Calculated properties

- triclinic SrLaGa2 (#2), neutral Ga-on-La antisite, periodic cell with 32 atoms: r²SCAN mean outward relaxation of the nearest neighbours around the defect 0.053 Å, greatest distance moved by any host atom 0.324 Å
- cubic VCo7 (#225), neutral Co vacancy (next to 10 Co and 2 V), periodic cell with 32 atoms: r²SCAN (remark: doubtful) mean outward relaxation of the nearest neighbours around the defect -0.022 Å, greatest distance moved by any host atom 0.105 Å
- triclinic WMo2VTe8 (#1), neutral Te-on-Mo antisite (site 2 of 2), periodic cell with 24 atoms: r²SCAN+rVV10 (remark: doubtful) mean outward relaxation of the nearest neighbours around the defect 0.268 Å, greatest distance moved by any host atom 0.415 Å
- hexagonal ScRuGa (#189), neutral Ga vacancy (next to 3 Ru and 6 Sc), periodic cell with 27 atoms: r²SCAN mean outward relaxation of the nearest neighbours around the defect -0.077 Å, greatest distance moved by any host atom 0.184 Å
- tetragonal Ti2Pd9Ge (#123), neutral Ge-on-Ti antisite, periodic cell with 48 atoms: r²SCAN mean outward relaxation of the nearest neighbours around the defect 0.021 Å, greatest distance moved by any host atom 0.468 Å
- tetragonal FeNi2InC (#123), neutral In-on-Fe antisite, periodic cell with 30 atoms: r²SCAN (remark: not the ground state) mean outward relaxation of the nearest neighbours around the defect 0.221 Å, greatest distance moved by any host atom 0.221 Å
- cubic LuNi4Cd (#216), neutral Ni vacancy, periodic cell with 24 atoms: r²SCAN mean outward relaxation of the nearest neighbours around the defect 0.011 Å, greatest distance moved by any host atom 0.028 Å
- GaSb, neutral Ga-on-Sb antisite, periodic cell with 32 atoms: r²SCAN mean outward relaxation of the nearest neighbours around the defect -0.203 Å, greatest distance moved by any host atom 0.203 Å